DFT results

Sr4Pd8Bi3Sb (Fmm2) | HSE06 hybrid DFT (remark: doubtful: it includes the strain energy of another functional's geometry) | ΔE_mix vs. Pmmn SrPd2Bi and Pmmn SrPd2Sb: -1.230 meV atom⁻¹